Simulation summary

When As6 Ca3 Sc2 U1 (C2/m) is calculated with r2SCAN, the r2SCAN gap without the coupling is 0.71 eV.

When In1 P2 S7 Tl2 (C2/m) is calculated with r2SCAN, the r2SCAN gap without the coupling is 2.09 eV.

When Cs2SiBrCl5 (I4mm) is calculated with r2SCAN, the r2SCAN gap without the coupling is 3.21 eV.

When Na3LiTh2Te6 (C2/m) is calculated with r2SCAN, the r2SCAN gap without the coupling is 1.96 eV.

When Cd1 Na1 P1 S4 (I-4) is calculated with r2SCAN, the r2SCAN gap without the coupling is 3.36 eV.

When Mg2CdZn2Te5 (I-4m2) is calculated with r2SCAN, the r2SCAN gap without the coupling is 1.94 eV.

When Ba7H12At2 (P-6) is calculated with r2SCAN, the r2SCAN gap without the coupling is 3.42 eV.

When La1 P2 S6 Tl1 (P21/c) is calculated with r2SCAN, the r2SCAN gap without the coupling is 2.83 eV.